PET-OMat-S (machine-learned potential) gives CuLi2Sr (space group Cmcm, #63) a compression modulus of 22 GPa.
MACE-MPA-0 (machine-learned potential) gives ThNa2As2 (space group P-3m1, #164) a compression modulus of 47 GPa.
PBEsol predicts that Pt2Cr (space group Immm, #71) (remark: not the ground state; doubtful) has a compression modulus of 294 GPa.
MACE-MPA-0 (machine-learned potential) predicts that Bi3Ca8PO2 (space group Amm2, #38) has a compression modulus of 45 GPa.
PBEsol predicts that Yb6O6SeS2 (space group P-31m) has a compression modulus of 137 GPa.
r²SCAN gives BaCa3Mg4Bi4H4 (space group I4mm) a compression modulus of 37 GPa.
SevenNet-0 (machine-learned potential) gives PuLi3O4 (space group I4/mmm, #139) a compression modulus of 100 GPa.
PBEsol gives Fe2ZrGe (space group Fm-3m, #225) a compression modulus of 210 GPa.